Calculations on rhombohedral O6RhSr3Tl (space group R-3c, rhombohedral) with r2SCAN shifted to the HSE06 gap yield a refractive index in the long-wavelength limit of 2.25, a clamped-ion dielectric permittivity ε(∞) of 5.08, an index of refraction n for 589 nm light of 2.42, a birefringence in the long-wavelength limit of 0.366, a 589 nm birefringence of 0.554 and a photon energy at which the direct absorption coefficient reaches 1 μm⁻¹ of 2.71 eV. Calculations on monoclinic C4H4KN3O5 (space group P21/c, monoclinic) with r2SCAN+rVV10 shifted to the HSE06 gap yield a refractive index in the long-wavelength limit of 1.65, a clamped-ion dielectric permittivity ε(∞) of 2.73, an index of refraction n for 589 nm light of 1.68, a birefringence in the long-wavelength limit of 0.312, a 589 nm birefringence of 0.334 and an Abbe coefficient of 36. Calculations on trigonal B2Cs3O6Y (space group P-3m1, trigonal) with r2SCAN shifted to the HSE06 gap yield a refractive index in the long-wavelength limit of 1.73, a clamped-ion dielectric permittivity ε(∞) of 3.00, an index of refraction n for 589 nm light of 1.75, a birefringence in the long-wavelength limit of 0.057, a 589 nm birefringence of 0.061 and an Abbe coefficient of 50. Calculations on orthorhombic Ac3O7Ta (space group Cmcm, orthorhombic) with r2SCAN shifted to the HSE06 gap yield a refractive index in the long-wavelength limit of 2.01, a clamped-ion dielectric permittivity ε(∞) of 4.05, an index of refraction n for 589 nm light of 2.05, a birefringence in the long-wavelength limit of 0.028, a 589 nm birefringence of 0.030 and an Abbe coefficient of 38.